[PBEsol] RbK2PtO4 (space group I-4m2), (100) face, 12.7 Å slab: work function = 4.47 eV
[PBEsol] Ge2SbTe4 (space group C2/m), (110) face, 7.8 Å slab: work function = 4.77 eV
[r²SCAN] LaAu4 (space group I4/mmm), (001) face, 7.2 Å slab: work function = 3.73 eV
[r2SCAN+D3(BJ)-ATM] LiBa2RuO6 (space group Fm-3m), (110) surface, 8.5 Å film: work function = 5.10 eV
[PBEsol] NbRuNiAl (space group F-43m), (110) surface, 4.3 Å film: work function = 4.41 eV
[PBEsol] BiIn3Te6, neutral Te-on-In antisite (6-fold site) in a sheet, 40 atoms per supercell (remark: doubtful): work function = 4.28 eV
[r²SCAN] Pt3Ag (space group R-3m), (11-20) face, 8.3 Å slab: work function = 4.93 eV
[PBEsol] HfPd3, film with its surfaces parallel to the (0001) planes, film thickness ~12 Å: work function = 5.01 eV